Relaxed structures from a DFT study of a regular Si-N bond near the interface of nitrided SiO2 on the polar faces of 4H-SiC

They can include metastable forms and reference structures, such as a clean host or a free molecule. Learned potentials proposed many of the starting structures, and made any amorphous part.

A reaction's end (C83H5N13O63Si122), relaxed in HSE06:
286
Lattice="11.0972 0 0 -0.4268 11.089 0 -0.4669 -0.38 26.8402" pbc="T T T"
C 7.989 0.651 0.568
C 2.028 2.079 0.732
C 3.287 7.303 0.708
C 0.213 7.971 0.688
C 10.104 2.986 0.798
C 6.336 6.531 0.785
N 5.001 1.381 0.948
C 1.22 5.078 0.901
N 8.374 8.789 0.927
N 5.404 9.569 0.906
N 10.544 10.986 0.915
N 7.084 3.609 0.979
N 4.191 4.295 1.003
N 9.246 5.849 1.042
N 2.45 10.263 0.966
Si 9.727 1.155 1.308
Si 5.02 7.864 1.318
Si 10.049 9.304 1.319
Si 7.102 10 1.305
Si 1.577 0.343 1.373
Si 6.678 1.885 1.356
Si 3.752 2.597 1.386
Si 0.75 3.351 1.431
Si 1.993 8.566 1.352
Si 4.135 10.765 1.39
Si 8.788 4.151 1.473
Si 5.83 4.786 1.469
Si 2.943 5.53 1.453
Si -0.153 6.27 1.483
Si 8.045 7.094 1.451
C 9.681 1.146 3.219
C 6.712 1.861 3.25
C 4.99 7.78 3.227
C 1.991 8.507 3.247
C 10.124 9.25 3.228
C 7.125 10.03 3.219
C 1.575 0.389 3.264
C 3.711 2.599 3.278
C 0.739 3.343 3.303
C 8.823 4.101 3.327
C 5.855 4.835 3.325
C 2.882 5.575 3.317
C -0.122 6.303 3.334
C 7.974 7.066 3.313
C 4.139 10.741 3.273
Si 6.273 0.147 3.897
Si 3.282 0.878 3.907
Si 0.295 1.615 3.894
Si 8.405 2.359 3.902
Si 5.425 3.093 3.911
Si 2.447 3.837 3.924
Si 10.547 4.572 3.936
Si 7.552 5.338 3.948
Si 4.579 6.07 3.928
Si 1.589 6.797 3.925
Si 9.689 7.55 3.926
Si 6.693 8.305 3.891
Si 3.706 9.014 3.884
Si 0.721 9.75 3.887
Si 8.837 10.499 3.859
C 6.272 0.146 5.794
C 3.286 0.88 5.798
C 0.295 1.614 5.785
C 8.408 2.357 5.793
C 5.43 3.099 5.798
C 2.443 3.841 5.806
C 10.545 4.577 5.813
C 7.552 5.332 5.822
C 4.577 6.069 5.81
C 1.584 6.798 5.811
C 9.684 7.546 5.808
C 6.689 8.289 5.791
C 3.707 9.01 5.788
C 0.724 9.743 5.783
C 8.833 10.488 5.764
Si 1.576 0.378 6.404
Si 9.686 1.117 6.4
Si 6.703 1.866 6.425
Si 3.724 2.607 6.417
Si 0.731 3.341 6.414
Si 8.829 4.09 6.415
Si 5.848 4.829 6.433
Si 2.871 5.569 6.423
Si -0.132 6.312 6.419
Si 7.975 7.057 6.431
Si 4.989 7.79 6.431
Si 2.003 8.52 6.431
Si 10.114 9.267 6.419
Si 7.125 10.007 6.415
Si 4.136 10.736 6.421
C 1.579 0.371 8.282
C 9.685 1.11 8.277
C 6.702 1.868 8.312
C 3.729 2.61 8.294
C 0.731 3.343 8.295
C 8.823 4.094 8.285
C 5.843 4.826 8.318
C 2.873 5.568 8.3
C -0.138 6.315 8.293
C 7.976 7.051 8.321
C 4.987 7.783 8.319
C 2 8.517 8.327
C 10.114 9.267 8.311
C 7.122 10.001 8.307
C 4.134 10.733 8.316
Si -0.122 -0.099 8.938
Si 7.982 0.635 8.937
Si 4.992 1.372 8.941
Si 2.03 2.084 8.888
Si 10.088 2.843 8.868
Si 7.126 3.598 8.94
Si 1.159 5.102 8.893
Si 9.263 5.81 8.937
Si 8.407 8.779 8.943
Si 4.139 4.332 8.953
Si 6.266 6.552 8.95
Si 3.282 7.285 8.962
Si 0.286 8.028 8.955
Si 5.415 9.501 8.95
Si 2.424 10.242 8.957
C 2.04 2.072 10.747
C 10.079 2.839 10.715
C -0.115 -0.092 10.84
C 7.982 0.638 10.832
C 4.986 1.371 10.834
C 7.133 3.602 10.832
C 1.161 5.113 10.752
C 9.267 5.805 10.836
C 6.268 6.549 10.843
C 8.407 8.784 10.834
C 5.407 9.488 10.848
C 4.141 4.333 10.86
C 3.273 7.274 10.866
C 0.272 8.022 10.861
C 2.416 10.234 10.865
Si 0.727 3.339 11.142
Si 9.703 1.148 11.437
Si 6.694 1.878 11.44
Si 8.861 4.067 11.439
Si 7.984 7.052 11.436
Si 1.583 0.4 11.502
Si 3.698 2.604 11.462
Si 5.859 4.825 11.482
Si 2.839 5.545 11.494
Si -0.126 6.28 11.49
Si 4.979 7.755 11.496
Si 1.978 8.5 11.486
Si 10.11 9.286 11.475
Si 7.112 10.004 11.454
Si 4.132 10.731 11.46
C 0.728 3.332 12.865
C 9.72 1.174 13.335
C 6.676 1.887 13.307
C 7.991 7.061 13.298
C 7.1 10.013 13.337
C 4.127 10.716 13.347
C 3.68 2.615 13.369
C 8.898 4.051 13.354
C 5.9 4.833 13.396
C 2.819 5.505 13.431
C -0.133 6.255 13.441
C 4.961 7.723 13.418
C 1.959 8.49 13.368
C 10.101 9.316 13.382
C 1.583 0.421 13.486
Si 6.244 0.165 13.939
Si 0.352 1.843 13.888
Si 8.399 2.359 13.925
Si 2.204 3.738 13.882
Si -0.378 4.384 13.894
Si 7.661 5.333 13.92
Si 3.675 8.988 13.925
Si 8.792 10.558 13.943
Si 3.325 0.891 14.002
Si 5.413 3.127 13.989
Si 9.67 7.585 13.951
Si 6.693 8.267 13.967
Si 4.547 5.961 14.061
Si 1.563 6.739 14.08
Si 0.705 9.748 14.06
C 0.729 3.299 15.177
H 6.71 8.263 15.447
O 7.965 5.452 15.53
O 3.475 8.955 15.546
O 3.626 0.97 15.625
O 8.374 2.189 15.563
O 8.533 10.742 15.576
N 6.282 0.412 15.679
N 5.361 3.098 15.748
O 4.551 5.669 15.701
N 9.499 7.775 15.662
N 0.717 9.435 15.802
N 1.637 6.813 15.857
Si 7.901 0.754 16.187
Si 5.041 1.463 16.29
H 0.713 3.27 16.265
Si 2.116 8.462 16.279
Si 9.004 6.312 16.421
Si 5.017 4.485 16.734
O 10.38 5.442 16.675
Si -0.628 8.773 16.688
Si 0.619 6.265 17.165
O 6.155 5.139 17.695
O 0.02 7.68 17.712
O 7.867 0.861 17.764
O 8.256 6.737 17.757
O 2.544 8.504 17.809
O 9.761 9.686 17.819
O 4.893 1.512 17.907
O 3.938 3.931 17.854
Si 6.913 6.296 18.522
O 1.177 5.663 18.586
O 5.992 7.615 18.692
O 0.348 0.619 18.774
Si 4.011 2.588 18.772
O 2.529 1.998 19.001
Si 10.041 10.48 19.192
Si 7.625 0.362 19.272
O 6.083 10.268 19.331
Si 2.47 8.866 19.363
O 2.125 10.44 19.48
Si 1.738 0.746 19.595
O 9.054 -0.168 19.749
Si 5.551 8.775 19.732
O 7.481 5.732 19.918
O 3.96 8.724 19.944
Si 0.708 6.364 20.012
O 7.37 1.695 20.144
O 10.177 6.135 20.134
O 1.423 7.84 20.069
O 4.638 2.789 20.239
O -0.373 9.821 20.545
Si 8.836 5.433 20.752
O 8.944 3.806 20.884
O 1.346 0.901 21.174
O 6.176 8.352 21.152
Si 7.908 2.64 21.356
O 1.266 5.673 21.373
Si 5.132 2.612 21.765
Si 0.182 10.684 21.828
O 6.561 3.364 21.918
O 7.596 10.342 22.007
O 5.433 1.078 22.203
O 8.588 6.049 22.217
O 8.589 1.725 22.508
Si 6.613 9.156 22.465
O 10.484 -0.017 22.785
O 4.001 3.152 22.769
O 1.262 9.952 22.792
Si 8.912 0.199 22.965
Si 1.354 5.83 22.972
O 5.345 9.791 23.23
O 2.431 6.939 23.436
O 7.405 8.14 23.399
O 1.851 4.418 23.548
Si 7.772 6.591 23.473
Si 5.3 0.205 23.558
O 6.405 5.753 23.702
O -0.027 6.267 23.684
O 3.744 0.192 23.901
Si 3.196 3.7 24.048
Si 2.015 10.388 24.166
O 8.464 -0.343 24.453
O 4.598 7.39 24.732
O 6.16 0.793 24.822
O 4.212 4.732 24.782
Si 5.286 5.931 24.839
O 8.7 6.497 24.788
Si 2.993 7.561 24.808
O 2.498 9.069 24.946
O 1.504 0.195 25.115
O 2.671 2.578 25.084
Si 10.24 6.112 25.063
O 8.557 1.917 25.283
O -0.03 2.257 25.266
O 10.259 4.539 25.44
Si 7.649 0.615 25.496
O 7.934 4.065 25.564
Si 1.419 1.715 25.688
Si 9.673 3.008 25.788
H 7.897 5.013 25.753
H 7.159 3.654 25.978
O 2.554 6.728 26.14
O -0.27 7.224 26.122
O 6.111 5.921 26.233
H 0.787 4.696 26.654

A reaction's end (C83H5N13O63Si122), relaxed in HSE06:
286
Lattice="11.0972 0 0 -0.4268 11.089 0 -0.4669 -0.38 26.8402" pbc="T T T"
C 7.981 0.678 0.562
C 2.031 2.076 0.732
C 3.289 7.307 0.711
C 0.238 8 0.684
C 10.161 2.936 0.806
C 6.341 6.521 0.801
C 1.2 5.092 0.914
N 8.37 8.817 0.927
N 5.399 9.57 0.909
N 10.542 10.989 0.918
N 4.964 1.351 0.953
N 6.904 3.551 0.957
N 4.141 4.308 1.011
N 2.443 10.264 0.969
N 9.316 5.989 1.105
Si 8.851 4.239 1.241
Si 9.736 1.162 1.32
Si 5.02 7.867 1.325
Si 1.995 8.576 1.349
Si 10.053 9.315 1.317
Si 7.098 10.014 1.299
Si 1.571 0.346 1.375
Si 6.619 1.804 1.387
Si 3.729 2.592 1.393
Si 0.761 3.346 1.437
Si 4.114 10.748 1.397
Si 5.737 4.825 1.514
Si 2.91 5.546 1.462
Si -0.12 6.33 1.515
Si 8.056 7.133 1.469
C 9.674 1.151 3.221
C 8.8 4.124 3.207
C 4.984 7.786 3.233
C 1.987 8.514 3.249
C 10.118 9.259 3.228
C 7.116 10.044 3.218
C 1.568 0.395 3.265
C 6.697 1.869 3.252
C 3.701 2.604 3.282
C 0.736 3.351 3.306
C 5.841 4.836 3.339
C 2.874 5.585 3.327
C 7.961 7.089 3.324
C 4.132 10.743 3.28
C -0.111 6.324 3.358
Si 6.265 0.15 3.905
Si 3.273 0.881 3.911
Si 0.289 1.624 3.893
Si 8.405 2.392 3.859
Si 5.408 3.095 3.92
Si 2.437 3.847 3.931
Si 10.522 4.582 3.897
Si 7.558 5.344 3.916
Si 4.567 6.082 3.94
Si 1.588 6.809 3.945
Si 9.683 7.562 3.931
Si 6.684 8.318 3.898
Si 3.697 9.019 3.891
Si 0.714 9.756 3.889
Si 8.829 10.508 3.861
C 6.265 0.154 5.796
C 3.278 0.887 5.801
C 0.289 1.621 5.783
C 8.401 2.375 5.766
C 5.42 3.105 5.8
C 2.436 3.85 5.81
C 10.529 4.584 5.788
C 7.548 5.337 5.801
C 4.571 6.077 5.816
C 1.582 6.808 5.825
C 9.676 7.556 5.81
C 6.68 8.3 5.796
C 3.699 9.017 5.793
C 0.717 9.75 5.785
C 8.825 10.496 5.764
Si 1.568 0.385 6.404
Si 9.676 1.13 6.389
Si 6.701 1.877 6.417
Si 3.714 2.614 6.42
Si 0.719 3.352 6.405
Si 8.821 4.1 6.403
Si 5.846 4.836 6.428
Si 2.866 5.576 6.431
Si -0.141 6.316 6.412
Si 7.967 7.063 6.425
Si 4.982 7.799 6.436
Si 1.996 8.529 6.439
Si 10.106 9.275 6.421
Si 7.119 10.015 6.419
Si 4.129 10.744 6.424
C 1.571 0.378 8.282
C 9.676 1.119 8.269
C 6.697 1.877 8.306
C 3.722 2.617 8.295
C 0.722 3.352 8.288
C 8.815 4.102 8.277
C 5.838 4.833 8.314
C 2.868 5.574 8.305
C -0.146 6.32 8.289
C 7.968 7.056 8.316
C 4.98 7.79 8.322
C 1.994 8.525 8.332
C 10.107 9.274 8.311
C 7.115 10.008 8.309
C 4.128 10.74 8.317
Si -0.13 -0.09 8.934
Si 7.976 0.643 8.935
Si 4.987 1.38 8.94
Si 2.022 2.092 8.886
Si 10.08 2.851 8.863
Si 7.122 3.606 8.937
Si 1.151 5.108 8.892
Si 9.256 5.816 8.934
Si 6.261 6.558 8.95
Si 8.4 8.784 8.942
Si 4.134 4.339 8.953
Si 3.275 7.292 8.965
Si 0.278 8.033 8.954
Si 5.408 9.508 8.952
Si 2.416 10.25 8.959
C 2.033 2.078 10.745
C 10.072 2.845 10.711
C -0.123 -0.085 10.838
C 7.976 0.644 10.829
C 4.981 1.377 10.832
C 7.127 3.608 10.83
C 1.154 5.119 10.751
C 9.26 5.81 10.834
C 6.262 6.554 10.843
C 8.401 8.789 10.832
C 5.4 9.494 10.849
C 4.136 4.339 10.859
C 3.267 7.28 10.868
C 0.265 8.027 10.86
C 2.409 10.241 10.866
Si 0.719 3.345 11.141
Si 9.696 1.155 11.435
Si 6.688 1.884 11.438
Si 8.854 4.072 11.438
Si 7.978 7.057 11.435
Si 1.576 0.406 11.501
Si 3.692 2.61 11.46
Si 5.854 4.831 11.482
Si 2.833 5.55 11.493
Si -0.133 6.286 11.489
Si 4.973 7.76 11.497
Si 1.971 8.506 11.486
Si 10.104 9.291 11.473
Si 7.106 10.01 11.452
Si 4.126 10.737 11.459
C 0.721 3.337 12.864
C 9.714 1.179 13.333
C 6.671 1.892 13.305
C 7.986 7.066 13.298
C 7.095 10.018 13.334
C 4.121 10.72 13.345
C 3.674 2.619 13.367
C 8.892 4.055 13.355
C 5.894 4.837 13.395
C 2.813 5.509 13.43
C -0.139 6.26 13.441
C 4.955 7.728 13.418
C 1.953 8.494 13.369
C 10.096 9.32 13.38
C 1.576 0.425 13.486
Si 6.239 0.168 13.936
Si 0.345 1.848 13.887
Si 8.393 2.362 13.926
Si 2.197 3.742 13.881
Si -0.384 4.389 13.894
Si 7.655 5.338 13.92
Si 3.669 8.992 13.925
Si 8.788 10.562 13.939
Si 3.319 0.896 14.001
Si 5.407 3.131 13.987
Si 9.665 7.59 13.953
Si 6.687 8.273 13.966
Si 4.541 5.965 14.062
Si 1.556 6.743 14.08
Si 0.701 9.752 14.062
C 0.723 3.304 15.176
H 6.705 8.27 15.446
O 7.959 5.459 15.53
O 3.469 8.959 15.546
O 3.621 0.974 15.624
O 8.369 2.186 15.564
O 8.532 10.74 15.572
N 6.278 0.412 15.675
N 5.358 3.099 15.746
O 4.547 5.67 15.702
N 9.493 7.781 15.665
N 0.714 9.437 15.805
N 1.631 6.815 15.856
Si 7.897 0.749 16.184
Si 5.038 1.464 16.287
H 0.707 3.274 16.264
Si 2.113 8.461 16.281
Si 8.997 6.317 16.422
Si 5.014 4.485 16.734
O 10.373 5.446 16.674
Si -0.632 8.778 16.692
Si 0.613 6.266 17.165
O 6.153 5.135 17.697
O 0.016 7.682 17.713
O 7.867 0.836 17.761
O 8.249 6.738 17.76
O 2.55 8.489 17.81
O 9.764 9.691 17.828
O 4.893 1.51 17.904
O 3.935 3.928 17.852
Si 6.911 6.287 18.53
O 1.17 5.66 18.585
O 5.987 7.601 18.714
O 0.342 0.624 18.795
Si 4.011 2.584 18.77
O 2.531 1.991 19.002
Si 10.04 10.48 19.207
Si 7.621 0.347 19.27
O 6.083 10.25 19.346
Si 2.47 8.857 19.363
O 2.122 10.43 19.467
Si 1.742 0.739 19.601
O 9.048 -0.175 19.762
Si 5.549 8.76 19.755
O 7.485 5.716 19.921
Si 0.705 6.357 20.014
O 3.956 8.717 19.957
O 7.358 1.687 20.128
O 10.175 6.124 20.142
O 1.418 7.835 20.068
O 4.64 2.787 20.236
O -0.371 9.819 20.558
Si 8.836 5.415 20.758
O 8.945 3.786 20.881
O 1.371 0.885 21.185
O 6.17 8.335 21.177
Si 7.907 2.618 21.344
O 1.269 5.669 21.373
Si 5.134 2.597 21.76
Si 0.201 10.673 21.841
O 6.566 3.342 21.918
O 7.655 10.263 22.043
O 5.436 1.058 22.186
O 8.585 6.02 22.228
O 8.588 1.682 22.475
Si 6.629 9.114 22.498
O 10.513 -0.016 22.806
O 4 3.133 22.765
O 1.277 9.929 22.801
Si 8.937 0.177 22.973
Si 1.359 5.827 22.973
O 5.375 9.787 23.253
O 2.451 6.923 23.435
O 7.371 8.068 23.445
O 1.851 4.41 23.544
Si 7.771 6.524 23.502
Si 5.31 0.201 23.552
O 6.429 5.649 23.739
O -0.016 6.287 23.685
O 3.754 0.183 23.892
Si 3.186 3.674 24.042
Si 2.037 10.366 24.171
O 8.482 -0.321 24.476
O 4.627 7.335 24.725
O 6.158 0.816 24.811
O 4.206 4.685 24.8
O 8.698 6.402 24.816
Si 3.024 7.538 24.805
Si 5.296 5.868 24.857
O 2.55 9.053 24.943
O 1.527 0.158 25.135
O 2.657 2.55 25.071
Si 10.26 6.083 25.066
O 8.519 1.998 25.198
O -0.045 2.195 25.26
O 10.309 4.493 25.366
Si 7.655 0.671 25.474
Si 1.41 1.686 25.685
Si 9.681 2.994 25.812
H 8.089 4.915 25.985
O 2.572 6.721 26.143
O -0.262 7.208 26.125
O 8.128 3.999 26.286
O 6.101 5.861 26.26
H 0.768 4.715 26.667
H 6.469 3.249 26.776
